DFT results

| formula | space group | case | method | lowest zone-centre optic mode frequency (negative when imaginary) [cm^-1] | direction-averaged optical dielectric constant | directionally averaged long-wavelength refractive index |
|---|---|---|---|---|---|---|
| hexagonal LiBeAs | P6_3/mmc | constrained to the LiBeSb lattice | GGA-PBE | 47.97 | 11.13 | 3.336 |